Simulation summary

Within HSE06, SrZnSO5 [C2/c] is found to have a mean distance d_avg of the 6 nearest atoms from the S site of 1.685 Å.